{"compound": "low-density a-InGaZnO₄ model with ρ = 5.24 g·cm⁻³", "system": "O atom (bonded to 2 In and 1 Ga; to 2 In, 1 Ga and 1 Zn without the defect; 3.10 Å from the defect) at an O vacancy (charge +2; the missing O was bonded to 2 Ga and 1 Zn; nearest metals Zn at 1.7 Å, Ga at 2.6 Å, Ga at 2.8 Å, Ga at 3.6 Å and Ga at 3.7 Å)", "method": "r²SCAN", "remark": "such values missed their lab check; a learned potential made the glass; includes a lasting rearrangement of the glass", "quadrupole coupling C_Q of ¹⁷O [MHz]": 5.21, "field-gradient asymmetry η": 0.47}